Calculated properties

r2SCAN run on W (tungsten) (Im-3m, No. 229), periodically ordered alloy containing 1 Mn_W per 16 W lattice sites, neutral W15Mn cell of symmetry Pm-3m (remark: good to about 1 Å³) finished: volume change per Mn atom relative to the pure host = -2.5 Å^3